ordered NbRhSb0.25As0.75 [P-43m] | HSE06 | formation energy -0.5 eV atom⁻¹
Sr5MgSeS5 [Cm] | PBEsol | formation energy -2.0 eV atom⁻¹
CaLaCdCu [F-43m] | LDA | formation energy -0.2 eV atom⁻¹
MoVC [P21/m] | r2SCAN | formation energy -0.4 eV atom⁻¹
ordered Ta4Al0.5Ga0.5Ge [P422] | optB88-vdW (remark: doubtful: it includes the strain energy of another functional's geometry) | formation energy -0.2 eV atom⁻¹
TaRh2Zn [Pmmm] | r2SCAN | formation energy -0.6 eV atom⁻¹
ScRhIr2 [P4/mmm] | SevenNet-0 (machine-learned potential) | formation energy -0.6 eV atom⁻¹
MgCd5S3Se3 [P3m1] | PBEsol | formation energy -0.7 eV atom⁻¹
K2CaMgP2 [P-4m2] | LDA (remark: doubtful: it includes the strain energy of another functional's geometry) | formation energy -0.8 eV atom⁻¹
ordered CdPbS0.5SeTe0.5 [Amm2] | PBEsol+D3 (remark: doubtful: it includes the strain energy of another functional's geometry) | formation energy -0.3 eV atom⁻¹
ordered Si0.375Ge0.625 [R3m] | PET-MAD-S 1.6 (machine-learned potential) | formation energy 0.0 eV atom⁻¹
CsCa4As3 [P4/mmm] | r2SCAN | formation energy -1.1 eV atom⁻¹